Calculated properties

Formula & Space group & Method & Re(ε) at 633 nm & ε2 at 633 nm \\
\hline
ordered NiIn0.5Ga2.5 & Immm & DFT-r2SCAN & -8.2 & 30 \\
Ta3IrN & Cmcm & DFT-r2SCAN & 0.96 & 24 \\
BaPt3In2 & P6/mmm & DFT-r2SCAN & -9.9 & 12 \\
Y3Ge2 & P4/mbm & DFT-r2SCAN & 8.8 & 16 \\
Nb2RuAu & I4/mmm & DFT-r2SCAN & -5.2 & 36 \\
AgAu14Al & P4/mmm & DFT-r2SCAN & -13 & 3.7 \\
CaPdCuAl & R3m & DFT-r2SCAN & -8.0 & 3.7 \\
ScZrIrPt & F-43m & DFT-r2SCAN & -7.4 & 6.6 \\
HfAg9 & C2/m & DFT-r2SCAN & -9.4 & 22 \\
TaCuZnGa & Pmmm & DFT-r2SCAN & 6.1 & 12 \\
Sc2ZrGaC & P4/mmm & DFT-r2SCAN & 17 & 20 \\
Mg12InSn3 & P4/mmm & DFT-r2SCAN & -22 & 44 \\